Ti2Cl3Br3 (space group Pm) by optB88-vdW → maximum local spin moment 0.000 μ_B
rutile VO2 (space group P42/mnm), (100) surface, 6.9 Å film by PBEsol (remark: doubtful) → theoretical electronic band gap 0.0 eV [lab value: bulk VO2 (monoclinic M1, P21/c): optical gap = 0.6 eV]
In3GaAlAs5 (indium gallium aluminum arsenide) (space group R3m, no. 160) by MACE-MPA-0 (machine-learned potential) → volume per atom 27 A^3/atom
orthorhombic PtSi (space group Pnma), (001) surface, 9.0 Å film by PBE → DOS within ~0.2 eV of EF 0.396 states/eV per atom
TaMoN2 (tantalum molybdenum nitride) (space group P-3m1, no. 164), neutral N vacancy, 36-atom supercell, elemental reference states by PBE → formation energy 2.5 eV
La3YO6 (lanthanum yttrium oxide) (space group P3m1, no. 156), neutral O vacancy (site 5 of 6), supercell size: 30 atoms by PBE → mean radial shift ⟨Δr⟩ of the defect's first neighbours (negative if inward) 0.017 angstrom, max. displacement of host atoms 0.107 angstrom
GeSi2N4 (space group I-42d), V substituting for Ge, 1 in 4 by r2SCAN → net spin magnetisation per cell 1 μ_B, maximum local spin moment 0.985 μ_B
Mn2IrCoGe2 (space group P-6m2), (11-20) surface, 4.1 Å film by PBEsol → work function φ 4.7 eV
BiSb3Te6 (space group Pm, no. 6) by r²SCAN0 (remark: doubtful: it includes the strain energy of another functional's geometry) → enthalpy of mixing ΔH_mix from the R-3m end members Bi2Te3 and Sb2Te3 1.978 meV atom⁻¹
IrPtSi2 (iridium platinum silicide) (space group P21/m, no. 11) by optB88-vdW (remark: doubtful: it includes the strain energy of another functional's geometry) → enthalpy of formation -0.6 eV per atom
HfPtSi2 (hafnium platinum silicide) (space group Pmn21, no. 31), (100) slab, thickness t = 8.2 Å by WC (remark: doubtful: it includes the strain energy of another functional's geometry) → surface energy σ 1.3 J/m2
CsRbH4P2O8 (space group Pm, no. 6) by MACE-MPA-0 (machine-learned potential) (remark: doubtful: the cell and its end members may not have kept one structure) → enthalpy of mixing ΔH_mix from the P21/m end members CsH2PO4 and RbH2PO4 1.704 meV atom⁻¹
Hf4CN3 (space group R-3m, no. 166), (11-20) slab, thickness t = 8.0 Å by r2SCAN (remark: doubtful: it includes the strain energy of another functional's geometry) → surface energy σ 3.2 J/m2
HfSSe (space group P21/m), sheet, 3 layers by r²SCAN+D3(BJ) → electron affinity χ 5.0 eV
Al2GaAs3 (space group I-4m2), (100) surface, 6.0 Å film by HSE06 → electron affinity χ 4.8 eV
Pb3Sn2S2Se3 (space group R-3m, no. 166), (11-20) slab, thickness t = 6.4 Å by PBEsol → IP 4.3 eV